{"formula": "baddeleyite-type HfO₂", "case": "Ca_Hf-Ti_Hf pair, charge -1, spin 1/2, about C1 symmetry, nucleus: Hf with 7 O at 1.98 to 2.30 Å, 2.18 Å from the atom with the most spin", "xc": "PBEsol on HSE06 geometries", "remark": "this charge is never the stable one; the isotropic part lacks core polarization", "¹⁷⁷Hf isotropic hyperfine parameter a_iso [MHz]": -14.5, "¹⁷⁷Hf dipolar HFC A_dip (A∥ = A_iso + 2A_dip) [MHz]": 0.67}